hybrid DFT (HSE06) run on Mg4STe3 (P3m1) finished: theoretical widest gap near the Fermi level = 2.634 eV, theoretical gap between filled and empty levels = 2.634 eV
DFT-PBEsol run on BaCO3 (C2/m), boron-on-carbon substitution, 16.7% B finished: theoretical widest gap near the Fermi level = 4.170 eV, theoretical gap between filled and empty levels = 0.095 eV
HSEsol run on ZrHfO4 (Pc), neutral oxygen vacancy (site 2 of 4), 24-atom cell finished: theoretical widest gap near the Fermi level = 3.378 eV, theoretical gap between filled and empty levels = 1.759 eV
HSE06+D3(BJ) run on Ge5SiN8 (F-43m) finished: theoretical widest gap near the Fermi level = 3.256 eV, theoretical gap between filled and empty levels = 3.256 eV
DFT (r2SCAN) run on AlGa4InN6 (Cm), carbon-on-nitrogen substitution (site 3 of 4), 1 in 18 finished: theoretical widest gap near the Fermi level = 1.525 eV, theoretical gap between filled and empty levels = 0.000 eV
HSE06@PBE run on Si9Ge3N16 (P1), neutral antisite germanium on the silicon sublattice (site 4 of 9), 28-atom cell finished: theoretical widest gap near the Fermi level = 5.378 eV, theoretical gap between filled and empty levels = 5.378 eV
HSEsol run on GaInPAs (P3m1) finished: theoretical widest gap near the Fermi level = 0.712 eV, theoretical gap between filled and empty levels = 0.712 eV
HSE06@PBE run on SnSr2S4 (Ama2) finished: theoretical widest gap near the Fermi level = 3.463 eV, theoretical gap between filled and empty levels = 3.463 eV
HSE06@PBE run on Al2AsSb (R3m), neutral antisite antimony on the aluminum sublattice (next to 3 As and 1 Sb), 28-atom cell finished: theoretical widest gap near the Fermi level = 1.014 eV, theoretical gap between filled and empty levels = 1.014 eV
PBE0@PBE run on PtRb2S2 (Immm) finished: theoretical widest gap near the Fermi level = 3.002 eV, theoretical gap between filled and empty levels = 3.002 eV
DFT (r2SCAN) run on CsH2PO4 (P21/m) finished: theoretical widest gap near the Fermi level = 5.983 eV, theoretical gap between filled and empty levels = 5.983 eV
DFT-PBE run on GaCrO3 (R32), neutral antisite gallium on the chromium sublattice, 40-atom cell finished: theoretical widest gap near the Fermi level = 1.814 eV, theoretical gap between filled and empty levels = 1.814 eV
PBEsol+D3 run on Zn3Hg2MgS6 (Cm), cadmium-on-zinc substitution (site 3 of 3), 1 in 6 finished: theoretical widest gap near the Fermi level = 0.887 eV, theoretical gap between filled and empty levels = 0.887 eV
HSE06@PBE run on GaIn3Te4 (P3m1), neutral oxygen at an interstitial site, 32-atom cell finished: theoretical widest gap near the Fermi level = 0.776 eV, theoretical gap between filled and empty levels = 0.776 eV
hybrid DFT (HSE06) run on MoRb4S4 (P-43m) (remark: doubtful) finished: theoretical widest gap near the Fermi level = 1.524 eV
HSE06@PBE run on NbTaAl2N4O2 (P1), silicon-on-nitrogen substitution (site 3 of 4), 1 in 12 finished: theoretical widest gap near the Fermi level = 1.498 eV, theoretical gap between filled and empty levels = 1.498 eV, net spin moment of the cell = 1 μB, largest spin moment on one atom = 0.178 μB
HSE06@PBE run on Zn3CaO4 (Amm2), nitrogen-on-oxygen substitution (next to 2 Ca and 2 Zn), 12.5% N finished: theoretical widest gap near the Fermi level = 2.406 eV, theoretical gap between filled and empty levels = 2.406 eV, net spin moment of the cell = 1 μB, largest spin moment on one atom = 0.282 μB
HSE06@PBE run on ZnCdGe2O6 (R3), neutral antisite cadmium on the zinc sublattice, 40-atom cell finished: theoretical widest gap near the Fermi level = 3.313 eV, theoretical gap between filled and empty levels = 3.313 eV
HSE06@PBE run on Pb4SSeTe2 (Pmm2), neutral antisite sulfur on the tellurium sublattice (site 1 of 2), 32-atom cell finished: theoretical widest gap near the Fermi level = 0.714 eV, theoretical gap between filled and empty levels = 0.714 eV
DFT-PBEsol run on AlScN2 (Cm), strontium-on-scandium substitution (site 2 of 3), 8.33% Sr finished: theoretical widest gap near the Fermi level = 2.780 eV, theoretical gap between filled and empty levels = 0.129 eV
hybrid DFT (HSE06) run on TiHfMg4O8 (C2/m), neutral antisite titanium on the magnesium sublattice (4-fold site), 28-atom cell finished: theoretical widest gap near the Fermi level = 2.713 eV, theoretical gap between filled and empty levels = 1.328 eV, net spin moment of the cell = 0.001 μB, largest spin moment on one atom = 0.858 μB
hybrid DFT (HSE06) run on La2O3 (P-3m1), neutral oxygen vacancy (4-fold site), under -1% of biaxial strain in the (0001) plane, 30-atom cell finished: theoretical widest gap near the Fermi level = 3.967 eV, theoretical gap between filled and empty levels = 1.128 eV [measured: undoped La2O3 (P-3m1): band gap = 6.0 eV (indirect, approximate)]
hybrid DFT (HSE06) run on ScMgKN2 (P-4m2) finished: theoretical widest gap near the Fermi level = 2.498 eV, theoretical gap between filled and empty levels = 2.498 eV
DFT (LDA) run on Pb5S4Se (C2/m), neutral S vacancy (site 2 of 2), 30-atom cell (remark: doubtful: the k-points may have missed a band edge, or a crossing of bands) finished: theoretical widest gap near the Fermi level = 0.590 eV
PBE0 run on Ti3Sr2BaO9 (P-3m1) finished: theoretical widest gap near the Fermi level = 3.898 eV, theoretical gap between filled and empty levels = 3.898 eV
BLYP+D3 run on orthorhombic Ba2SiO4 finished: theoretical widest gap near the Fermi level = 5.097 eV, theoretical gap between filled and empty levels = 5.097 eV
LAK run on α-Ga2O3, germanium-on-gallium substitution, 25% Ge (remark: doubtful: the moment doesn't fit the electron count, so bands are partly filled on this k-mesh) finished: theoretical widest gap near the Fermi level = 1.608 eV, theoretical gap between filled and empty levels = 0.000 eV [measured: undoped Ga2O3 (α, corundum, R-3c): band gap = 5.1 eV]
hybrid DFT (HSE06) run on MnS (R-3m), neutral H interstitial, 28-atom cell finished: theoretical widest gap near the Fermi level = 2.018 eV, theoretical gap between filled and empty levels = 2.018 eV, net spin moment of the cell = 1 μB, largest spin moment on one atom = 4.388 μB
revPBE run on MnLi2Cl4 (Fmmm) finished: theoretical widest gap near the Fermi level = 2.635 eV, theoretical gap between filled and empty levels = 2.635 eV
HSE06+D3(BJ) run on NaNbO3 (R3c), N substituting for O, 1 in 18 finished: theoretical widest gap near the Fermi level = 1.054 eV, theoretical gap between filled and empty levels = 0.948 eV, net spin moment of the cell = 1 μB, largest spin moment on one atom = 0.599 μB [measured: undoped NaNbO3 (Pbcm): band gap = 3.4 eV (photoconductivity)]
DFT (r2SCAN) run on Ge3Si3N8 (Pm) finished: theoretical widest gap near the Fermi level = 3.893 eV, theoretical gap between filled and empty levels = 3.893 eV
PW91 run on 3R-WS2 (R3m), Sb substituting for S (site 1 of 2), 12.5% Sb finished: theoretical widest gap near the Fermi level = 0.720 eV, theoretical gap between filled and empty levels = 0.000 eV [measured: undoped WS2 (3R, R3m): optical gap = 2.07 eV]